First-principles data

As measured, Rb2Te (phase not stated) has a band gap of 3.3 eV. According to HSE, antifluorite Rb2Te (Fm-3m) has a calculated minimum direct band gap of 2.92 eV and a bandgap calculated with spin–orbit coupling (SOC) of 2.50 eV.
At the r²SCAN level, YIn₂SbO₇ (Cmcm, No. 63) shows an average volume per atom of 12.5 A^3/atom.
At the HSEsol level, Y7MoSi8O28 (P1) (remark: the magnetic order is undecided) shows a largest local moment of 1.69 μ_B and a magnetisation μ_0M of 0.06 T.
At the r2SCAN+rVV10 level, the (001) surface of Sc₇Ta₂N₁₁ (P4/mmm, No. 123) shows an electron work function of 4.17 eV.
According to r²SCAN, SrLaMgSbO6 (Pc) has a hydrogenic donor ionization energy E_D of 38.2 meV, an orbit radius of a donor electron in the hydrogenic model of 10.5 Å and a static permittivity ε_s in the screened Coulomb potential of a point charge of 17.9.
At the r2SCAN+rVV10 level, the (201) surface of Mg₄Sn₁₁Te₁₆ (P4/mmm, No. 123) shows a surface energy σ of 0.36 J m⁻².
At the r²SCAN level, the (101) surface of WIr (P4/mmm, No. 123) (remark: on (101), O next to W, H to Ir and W) shows a r2SCAN H₂O* dissociation barrier of 0.45 eV, an E_ads(dissociated H₂O, adjacent fragments, r2SCAN) of -1.47 eV and a DFT-r2SCAN transition-state energy for bond cleavage in H₂O of -0.27 eV.
According to r2SCAN+rVV10, NaAgSc₆I₁₂ (R-3, No. 148) has a shear elastic modulus of 17 GPa and a Young's modulus E of 40 GPa.
At the r²SCAN level, UHfC₂ (R-3m, No. 166) shows a shear elastic modulus of 126 GPa and a Young's modulus E of 300 GPa.
According to LDA, TaGe2 (Pnma) has a bulk elastic modulus of 164 GPa.
According to r2SCAN+rVV10, RbZr2Au3Ga3 (P-6m2) has a mass per unit volume of 8.98 g cm⁻³, an E_compound − E_competing phases of 28 meV/atom, an E_coh of 4.21 eV per atom and an electronic density of states at the Fermi level N(E_F) of 0.54 per eV per atom.
At the r²SCAN level, the (2-10) surface of GdAgHg₇Cd₃Te₄Se₈ (P1, No. 1) shows a surface energy σ of 0.19 J m⁻².
According to r²SCAN, a neutral O monovacancy (V(O)) in Ca₂WTeO₈ (I-4, No. 82) has a change in total cell magnetization due to one vacancy of 0.00 μ_B.
According to r²SCAN, NaW₄Si₈N₁₆ (P-6m2, No. 187) has a mass per unit volume of 6.09 g cm⁻³, an E_compound − E_competing phases of 49 meV/atom, an E_coh of 6.10 eV per atom and an electronic density of states at the Fermi level N(E_F) of 0.16 per eV per atom.
At the r²SCAN level, TaW₄Bi (P4/nmm, No. 129) shows a bulk elastic modulus of 79 GPa.
At the r2SCAN+rVV10, with faces that a learned potential relaxed and DFT didn't level, LaInTe (P4/nmm, No. 129) shows an E_f (5 nm NP, from slabs relaxed by MLIP, not DFT) of -1.018 eV per atom.
At the r²SCAN level, Ra₄Bi₂RhIrO₁₀ (C2, No. 5) shows an average volume per atom of 17.2 A^3/atom.
At the a search for hops corrected in HSE06 (with a learned potential, which alone relaxed some or all structures) level, Sr₆Mn₂TiGe₃O₁₈ (P4mm, No. 99) (ion: H, by: interstitial, directions: 1) shows a lowest barrier to long-range interstitial H migration with the HSE06 hybrid functional of 0.33 eV.
According to r²SCAN, the (0001) surface of Ta₂N₃ (P6₃/mmc, No. 194) has a surface energy σ of 0.04 J m⁻².
At the RPBE level, the (11-20) surface of Sc4Rh3Sn (R-3m) (remark: on (11−20), next to Rh and Sc) shows a dissociative chemisorption energy of N₂ with fragments on neighbouring sites at the RPBE level of -0.58 eV.
According to the study of a defect in HSE06 (with r2SCAN+rVV10's lattice and size correction), Sn on In's site in In2TeS4 (I4/m) has an E_A − E_VBM of the defect (HSE06) of 1.58 eV, a deepest defect level from the nearest band edge (HSE06) of 0.86 eV and a HSE06 donor transition level of the dopant below the conduction-band minimum of 0.86 eV.
According to r²SCAN, PrErS₃ (P2₁/m, No. 11) has a formation energy per atom of -2.41 eV per atom.
According to r²SCAN, Rb₂SnF₄ (Pnma, No. 62) has a shear elastic modulus of 13 GPa and a Young's modulus E of 32 GPa.
At the PBEsol, at the ground state's structure level, eringaite (Ca₃Sc₂Si₃O₁₂) shows an estimated energy of the trivalent cerium 5d state below the bottom of the conduction band of 0.88 eV.
At the r²SCAN level, La₃Y₂Hf₅N₁₀ (R3m, No. 160) shows a crystal elongation from the Wulff construction of 1, a Wulff shape flatness of 1.02, a surface area fraction of the dominant form on the equilibrium crystal shape of 94 %, a Wulff-averaged surface energy of 1.28 J m⁻², a 5 nm particle formation energy of -1.691 eV per atom and a degree of sphericity of the equilibrium crystal habit of 0.83.
At the r²SCAN level, La₆NpTa₁₇O₅₄ (P-1, No. 2) shows an average volume per atom of 13.3 A^3/atom.
At the r2SCAN+U+rVV10 level, Na₇Fe₉O₁₈ (P-1, No. 2) shows a mass per unit volume of 4.23 g cm⁻³ and an E_compound − E_competing phases of 57 meV/atom.
According to r2SCAN+rVV10, ScSbSe₃ (Fddd, No. 70) has a mass per unit volume of 5.09 g cm⁻³, an E_compound − E_competing phases of 45 meV/atom and an E_coh of 4.11 eV per atom.
At the r²SCAN level, SrPtO₃ (Pbca, No. 61) shows a Wulff-averaged surface energy of 0.78 J m⁻², a surface area fraction of the dominant form on the equilibrium crystal shape of 48 %, a Wulff shape flatness of 1.1, a crystal elongation from the Wulff construction of 3.23, a degree of sphericity of the equilibrium crystal habit of 0.78 and a 5 nm particle formation energy of -1.604 eV per atom.
At the r²SCAN level, the (001) surface of AgCu₂VTe₄ (P-42m, No. 111) (remark: may be polar) shows a surface energy σ of 0.42 J m⁻².
At the r2SCAN+U+rVV10 level, GdAlTi₁₅Ge₁₅O₄₈ (R3, No. 146) (remark: the magnetic order is undecided) shows a largest local moment of 6.84 μ_B, a magnetisation μ_0M of 0.08 T and an energy gain of the FM state over the most stable alternative spin configuration of 0.0 meV per magnetic atom.
At the r2SCAN+rVV10 level, Li₂NiGe (F-43m, No. 216) shows a mass per unit volume of 5.05 g cm⁻³, an E_compound − E_competing phases of 23 meV/atom, an E_coh of 3.40 eV per atom and an electronic density of states at the Fermi level N(E_F) of 0.41 per eV per atom.